First-principles data

[PBEsol on HSE06 geometries] monoclinic HfO2 (No. 14), defect pair of a Ta-on-Hf substitution and a Lu-on-Hf substitution (Ta_Hf–Lu_Hf), defect charge -1, electron spin 1/2, point symmetry ~C1: total hafnium spin population = 0.16 electrons, total lutetium spin population = 0.00 electrons, total oxygen spin population = 0.29 electrons, total tantalum spin population = 0.55 electrons
[RPBE//rev-vdW-DF2] surface reaction CH3C(C)C(C)CH3_ads → CH3C(C)C(C)CH2_ads + H_ads on RuAl(110), Al/Ru termination (remark: not checked against measurements): ΔE of reaction with adsorbates at infinite separation = 0.46 eV
[harmonic transition-state theory on RPBE//rev-vdW-DF2] reaction AlH3(N(CH3)3)* → AlH2(N(CH3)3)* + H* on Mo(110) precovered with 2.3 acac per nm², 1.75 nm² cell, acac: acetylacetonate (remark: it may split as it lands; the layer has a lower arrangement that the search missed; may be too fast, as any rise to the separated fragments isn't counted): log10 of the forward rate constant in s⁻¹ at 200 °C = 13.0, log10 of the forward rate constant in s⁻¹ at 300 °C = 13.1, log10 of the forward rate constant in s⁻¹ at 400 °C = 13.1
[HISS] V_O near the interfaces of a ZrO2/SiO2 bilayer on Si(001), 3.7 Å into the amorphous ZrO2 from interface 3, the second SiO2/ZrO2 interface, bonded to 3 zirconium atoms (remark: one site in one model; a metastable level in HSE06; the same calculation in HSE06 missed its lab check): defect level (+1/0) above EV of silicon = 0.74 eV
[rev-vdW-DF2] reaction Ir(C2H4)2(Cp)* + H* → Ir(C2H4)2* + CpH* on Ir(211) precovered with 5.5 H per nm², simulation cell of 1.82 nm² in the surface plane (remark: this method missed its lab check on clean surfaces' barriers; an adsorbate's ring lies on the surface, and has nearly left its metal; an earlier saddle may be higher): reaction barrier referenced to the separately adsorbed reactants = 0.66 eV
[DFT-HSE06] V_O with added H near the a-La2O3/a-SiO2 interface, d_int = 1.8 Å (in a-La2O3, from interface #1) (remark: one site in one model): net spin magnetic moment in charge state +1 = 0.00 Bohr magnetons, d(H–La), shortest bond of the H atom, q = +1 = 2.461 angstrom, IAO partial charge on H (charge state +1) = -0.34 e
[HSE06-D3(BJ)//r²SCAN+rVV10] CuI (110), reaction Cu* + I* + 2 PMe3(g) → Cu vacancy + CuI(PMe3)2(g) at a top Cu atom (originally bonded to 3 I), lateral cell area of 1.52 nm² (remark: not checked against measurements; includes a rearrangement of the surface; the vacancy's form may be peculiar to r2SCAN+rVV10): ΔE_rxn per atom removed (overall reaction) = 1.20 eV
[harmonic transition-state theory on optB88-vdW//rev-vdW-DF2] reaction Si3H8* → SiH3SiHSiH3* + H* on Si-terminated IrSi(011) (axes b < a < c) precovered with 2.5 CH2CHCH2 per nm², simulation cell of 1.57 nm² in the surface plane (remark: the same calculation in rev-vdW-DF2 missed its lab check on clean surfaces' barriers; the layer rearranges into a higher form than its reference, and a lower one may exist; an adsorbate has partly split): log10 kb (s⁻¹ per site, unit coverages) at 300 °C = -5.2
[PBE0-D3(BJ)/SMD//B3LYP-D4] aqueous reaction H2O2 + Si(OH)3(Ge(SiH3)3) → H2O + Si(OH)3(OGe(SiH3)3), undissociated solutes at 1 mol L⁻¹ in pure water, no explicit solvent molecules (remark: checked against only a few measurements): Gibbs free energy of reaction at 25 °C = -419.6 kJ/mol
[LAK + defect scattering theory] CoSi2 (Fm-3m), Sb on Si's site near Si on Co's site (remark: not checked against measurements; probably only metastable against splitting into two defects): Δρ0/c in the dilute limit = 9.02 μΩ cm per at.%
[HSE06 (relaxed in HSE06)] fluorine substituting for oxygen in amorphous indium gallium zinc oxide (In:Ga:Zn = 2:1:3), avg. over sites (remark: a learned potential made the glass; not checked against measurements; some of the neutral vacancies are shallow in r2SCAN, and may ionise in a larger cell): Fermi level, counted upwards from the conduction band minimum, at which the ion takes two electrons and parts into a neutral O vacancy and a distant ion (charge +1) = 0.67 eV
[rev-vdW-DF2] a bilayer of WSiGeN4 (N-Ge-N-W-N-Si-N from the bottom) on MoSi2N4 in AbBcBbA CaAbAaC stacking, sites lettered from the bottom, anions in capitals, strained to a common lattice (remark: not checked against measurements): VBM energy with the top-side vacuum level set to zero = -5.013 eV, E_CBM − E_vac (top side) = -3.483 eV
[DFT-r2SCAN] a-GaZnO (Ga:Zn = 2:1), Zn atom (bonded to 3 O and 1 H; to 4 O without the defect; 1.90 Å from the defect) at an O vacancy with one H 4.1 Å away (charge -1; as H on metal; the missing O was bonded to 2 Ga and 1 Zn; the metals nearest to the vacant site are Zn at 1.3 Å, Ga at 1.4 Å, Ga at 2.5 Å, Ga at 3.3 Å and Ga at 3.7 Å) (remark: not checked against measurements; a learned potential made the glass; metals trap two of the electrons; includes a lasting rearrangement of the glass; without the cell's charged background, about 0.2 eV higher per unit of positive charge; with the core hole its sign may differ): initial-state Zn 1s core-level shift (CLS) from the mean Zn binding energy in the defect-free film = -0.06 eV, Zn 1s binding energy shift without final-state effects, relative to the same atom in the absence of the defect = 0.54 eV
[PBE0-D3(BJ)/SMD//B3LYP-D4 with no outer waters] aqueous conversion of [Sr(C10H12N2O8)(H2O)3]²⁻ (tricapped trigonal prismatic, singlet, ligand bound by 2 amine N and 4 carboxyl O) to [Sr(C10H12N2O8)(H2O)2]²⁻ (dodecahedral, singlet, ligand bound by 2 amine N and 4 carboxyl O), balanced by liquid water; ligand, in any protonation state: ethylenediaminetetraacetate (remark: not checked against measurements): standard free energy change ΔG° at 25 °C = -19.7 kJ/mol
[r²SCAN with a full core hole] a-InGaO (In:Ga = 1:1), O atom (neighbours Ga at 1.91 Å (which has 5 O), In at 2.04 Å (5 O), In at 2.13 Å (6 O)), defect-free quenched configuration #6, spectral broadening 1 eV, measured ZnO peak used as the energy calibration standard (remark: not checked against measurements; a learned potential made the glass): O K-edge σ_abs at peak 1 of 3 = 0.78 Mb, σ_peak (O K-edge, 2nd of 3 peaks) = 1.01 Mb, σ_peak (O K-edge XAS, peak 3 of 3) = 0.35 Mb
[r²SCAN with HSE06 band edges] HfSiO4 (No. 141), Mn-on-Si substitution (Mn_Si), growth conditions chosen to minimise the dopant's formation energy, chemical potentials of -4 eV (Mn) and -7.1 eV (Si) referenced to the elements (remark: a lower state may be missing; not checked against measurements): defect formation energy of the +3 charge state for EF at the valence band edge = -1.32 eV